Calculated properties

When Mg2Cd8S6TeSe3 (Pm) is calculated with PBEsol+D3(BJ) (remark: doubtful: it includes the strain energy of another functional's geometry), the energy of mixing from MgCd4S3Se2 and MgCd4S3Te2 in the R3m structure is 5.695 meV/atom.